Computed values

With r2SCAN+rVV10 with HSE06 band edges, we obtain for the LaInO3 (010) (orthorhombic perovskite structure)/Pt (111) interface an n-type barrier height of 2.42 eV. Calculations on a Br-site vacancy (V_Br) in K2SeBr6 in No. 128 (8h site at (0.21, 0.3, 0)) with HSE06 yield a donor level (0/1+) above Ev of 1.28 eV, a donor level (0/1+) below Ec of 1.20 eV, an acceptor level (1-/0) above Ev of 1.67 eV and an acceptor level (1-/0) below Ec of 0.81 eV. With r²SCAN, we obtain for La2Ni4AuP3 in P-4m2 a main component Vzz of the EFG tensor at Au of 13.9 ×10²¹ V/m² and a gold electric field gradient (EFG) asymmetry parameter of 0.00. With r²SCAN, we obtain for the 197Au Mössbauer parameters of Ag2AuSn4 in No. 12 an electric quadrupole splitting at the gold nucleus of -0.23 mm/s, a main component Vzz of the EFG tensor at Au of -1.95 ×10²¹ V/m² and a gold electric field gradient (EFG) asymmetry parameter of 0.91.